DFT results

La2Cu3AgGa4 (P-4m2) was studied in r²SCAN, where its ωp equals 4.88 eV, its RMS Fermi velocity equals 5.26 ×10⁵ m/s, its bulk resistivity × electron mean free path equals 11.9 ×10⁻¹⁶ Ω m², its ωp,min equals 4.22 eV, its maximum plasma frequency equals 5.17 eV and its resistivity–mean free path product along the best axis equals 10.5 ×10⁻¹⁶ Ω m².
YScHf2As4 (P2/m) was studied in r²SCAN, where its ωp equals 4.83 eV, its RMS Fermi velocity equals 6.89 ×10⁵ m/s, its bulk resistivity × electron mean free path equals 15.4 ×10⁻¹⁶ Ω m², its ωp,min equals 4.57 eV, its maximum plasma frequency equals 5.03 eV and its resistivity–mean free path product along the best axis equals 14.3 ×10⁻¹⁶ Ω m².